{"compound": "MnTa3Te8", "space_group": "R3m", "method": "r²SCAN+rVV10", "electric field gradient Vzz at Mn [×10²¹ V/m²]": 0.45, "Mn quadrupolar asymmetry parameter ηQ": 0.66, "Mn NQCC (absolute value) [MHz]": 3.57, "highest nuclear quadrupole resonance frequency of manganese [MHz]": 0.999}
{"compound": "potassium scandium plutonium sulfide (K2Sc2PuS6)", "space_group": "C2/m, monoclinic", "method": "r²SCAN+rVV10", "electric field gradient Vzz at K [×10²¹ V/m²]": -2.08, "K quadrupolar asymmetry parameter ηQ": 0.01, "K NQCC (absolute value) [MHz]": 3.03, "highest nuclear quadrupole resonance frequency of potassium [MHz]": 1.51, "electric field gradient Vzz at Sc [×10²¹ V/m²]": 0.48, "Sc quadrupolar asymmetry parameter ηQ": 0.58}
{"compound": "yttrium zinc germanide (Y2Zn2Ge3)", "space_group": "Cmcm, orthorhombic", "method": "DFT-r2SCAN", "electric field gradient Vzz at Zn [×10²¹ V/m²]": 3.24, "Zn quadrupolar asymmetry parameter ηQ": 0.76, "Zn NQCC (absolute value) [MHz]": 9.55, "highest nuclear quadrupole resonance frequency of zinc [MHz]": 2.63}
{"compound": "VTeS", "space_group": "C2/m", "method": "r²SCAN+rVV10", "electric field gradient Vzz at V [×10²¹ V/m²]": 3.25, "V quadrupolar asymmetry parameter ηQ": 0.81, "V NQCC (absolute value) [MHz]": 4.09, "highest nuclear quadrupole resonance frequency of vanadium [MHz]": 0.815, "electric field gradient Vzz at Te [×10²¹ V/m²]": 36.7, "Te quadrupolar asymmetry parameter ηQ": 0.15}
{"compound": "YNiGaAl3 intermetallic", "space_group": "Cmcm, orthorhombic", "method": "DFT-r2SCAN", "electric field gradient Vzz at Ga [×10²¹ V/m²]": -10.6, "Ga quadrupolar asymmetry parameter ηQ": 0.07, "Ga NQCC (absolute value) [MHz]": 44.0, "highest nuclear quadrupole resonance frequency of gallium [MHz]": 22.0}
{"compound": "vanadyl selenite (VO(SeO3))", "space_group": "P2_1/c, monoclinic", "method": "r²SCAN+U", "electric field gradient Vzz at V [×10²¹ V/m²]": 5.21, "V quadrupolar asymmetry parameter ηQ": 0.11, "V NQCC (absolute value) [MHz]": 6.55, "highest nuclear quadrupole resonance frequency of vanadium [MHz]": 1.40, "electric field gradient Vzz at Se [×10²¹ V/m²]": -35.0, "Se quadrupolar asymmetry parameter ηQ": 0.14}
{"compound": "sodium manganate(VII) (NaMnO4)", "space_group": "P2_1/c, monoclinic", "method": "DFT-r2SCAN", "electric field gradient Vzz at Na [×10²¹ V/m²]": 0.55, "Na quadrupolar asymmetry parameter ηQ": 0.27, "Na NQCC (absolute value) [MHz]": 1.38, "highest nuclear quadrupole resonance frequency of sodium [MHz]": 0.699, "electric field gradient Vzz at Mn [×10²¹ V/m²]": 0.66, "Mn quadrupolar asymmetry parameter ηQ": 0.53}
{"compound": "Sb2 Sc3 Te1", "space_group": "Immm, orthorhombic", "method": "r²SCAN+rVV10", "electric field gradient Vzz at Sb [×10²¹ V/m²]": 1.03, "Sb quadrupolar asymmetry parameter ηQ": 0.50, "Sb NQCC (absolute value) [MHz]": 13.5, "highest nuclear quadrupole resonance frequency of antimony [MHz]": 3.89, "electric field gradient Vzz at Te [×10²¹ V/m²]": -2.29, "Te quadrupolar asymmetry parameter ηQ": 0.11}